At the HISS level, a Si dangling bond (three O back bonds) near the SiO2/Si(110) interface (model 2) (a-SiO2, 3.5 Å from interface 1, EF at Si VBM, chemical potential from the H2 molecule) (remark: one site in one model; not converged with the cell's size; not checked against measurements) shows a formation energy of the defect in charge state +1 relative to the same site passivated by hydrogen of 1.03 eV.